* α-cristobalite SiO2(101) with 4.9 NH2 per nm², etch step (*O)3SiF + HF(g) + HF(g) → (*O)2SiF2 + *OH + HF(g) (HF breaking the Si-O back bond, with a second HF as the proton's relay), 1.63 nm² cell: HSE06-D3(BJ)//r2SCAN+rVV10 with a CCSD(T) cluster correction (remark: not checked against measurements; the surface is metastable, as it has a lower form) co-adsorption energy of the two reactant molecules (negative if bound) -1.05 eV, E(separated products) − E(separated reactants) 0.33 eV, reaction energy from separated reactants to adsorbed products -0.20 eV